| crystal | symmetry | theory | energy difference ΔE with respect to the P3m1 phase [meV atom⁻¹] |
|---|---|---|---|
| SiC | P63/mmc | GFN1-xTB (tight binding) | 855.9 |